Within r2SCAN, an In atom (bonded to 5 O; 3.50 Å from the defect) at interstitial H (charge -1; as a hydroxyl; nearest metals Ga at 2.4 Å, Ga at 2.6 Å, Zn at 2.9 Å, In at 2.9 Å and Zn at 3.0 Å) in a-InGaZnO<sub>4</sub> (remark: such values missed their lab check, which had only other elements; a learned potential made the glass; it may ionize in a larger cell; metals trap two of the electrons, and in HSE06 such forms are almost never as stable as charge +1; includes a lasting rearrangement of the glass) is found to have a quadrupole coupling C_Q of ¹¹⁵In of 76 MHz and a field-gradient asymmetry η of 0.59.

The reaction Ru(tmm)(CO)3 → Ru(tmm)(CO)2* + CO (Ru(tmm)(CO)3 = tricarbonyl(trimethylenemethane)ruthenium) at a full inhibitor layer of (dimethylamino)trimethylsilane (bound by SiMe3(NMe2) + H* → SiC3H9* + C2H7N; 2.8 per nm²), less one molecule per cell, on non-crystalline SiO<sub>2</sub> with 4.1 surface OH groups per square nanometer (1.45 nm² surface unit cell, gas-phase pressure of 10 Pa) was studied in transition-state theory on rev-vdW-DF2//r²SCAN+rVV10 (remark: not checked against measurements; one patch of a glass that a learned potential made; the slab has a lower form; with estimated vibrations), where its log10 of the net rate per site in s⁻¹, ignoring competing reactions (150 °C) equals -18.3, its log10 of the net rate per site in s⁻¹, ignoring competing reactions (250 °C) equals -15.1 and its log10 of the net rate per site in s⁻¹, ignoring competing reactions (350 °C) equals -13.0.

Within rev-vdW-DF2, O adatom on Ru(0001) already carrying 2.0 CH<sub>2</sub>CHCHCH<sub>2</sub> species/nm² (surface cell area 1.02 nm²) is found to have a shortest bond from adsorbate O to surface Ru of 2.01 Å.

Within PBEsol ΔSCF on r²SCAN+rVV10 geometries, an O atom (in CO; bonded to C; accepting an H bond from N) of reacted CO (turned into CH2NO (with NH2 from the slab, on Si)) on (NH<sub>2</sub> + H)/Si(100)-(2×1) (one pair per dimer, all NH<sub>2</sub> on one side of the row) (θ = 0.85 nm⁻²) (remark: not checked against measurements; other products may be lower; less sure, as electrons probably drifted into a level that the hole pulls down) is found to have a core-level O 1s binding-energy shift (relative to O bonded to C in gaseous CO) of -7.71 eV.